Calculations on gaseous IrF3Cl⁻ (triplet, anion of: chlorotrifluoroiridium) with r²SCAN-D4//ωB97X-D3(BJ) (remark: the singlet is spin-contaminated, so the true gap is probably about twice this) yield a ΔE_elec(singlet − triplet) of 0.33 eV.